First-principles data

TiSi (Pnma), free-standing 1.95 nm thick (100) film, 24 atomic layers, both faces Ti-terminated and cut 0.86 Å above the next Si layer, 300 K, current along [010], by projection on atomic spheres; r2SCAN (remark: very sensitive to the Fermi level); fraction of the ballistic conductance carried by layer 1 from the top (Ti) 12.5 %; fraction of the ballistic conductance carried by layer 2 from the top (Si) 0.6 %; fraction of the ballistic conductance carried by layer 3 from the top (Si) 0.5 %; fraction of the ballistic conductance carried by layer 4 from the top (Ti) 7.5 %; fraction of the ballistic conductance carried by layer 5 from the top (Ti) 7.2 %; fraction of the ballistic conductance carried by layer 6 from the top (Si) 0.3 %
palladium monosilicide (PdSi) (Pnma), unsupported (100) film with a thickness of 1.12 nm, made, 16 atomic planes, both surfaces ending in Si 0.97 Å above the adjacent Pd plane as cut, current in the [010] direction at 300 K, from atomic-sphere projections; r2SCAN; fraction of the ballistic conductance carried by layer 1 from the top (Si) 4.5 %; fraction of the ballistic conductance carried by layer 2 from the top (Pd) 11.9 %; fraction of the ballistic conductance carried by layer 3 from the top (Pd) 10.6 %; fraction of the ballistic conductance carried by layer 4 from the top (Si) 3.8 %; fraction of the ballistic conductance carried by layer 5 from the top (Si) 3.4 %; fraction of the ballistic conductance carried by layer 6 from the top (Pd) 6.0 %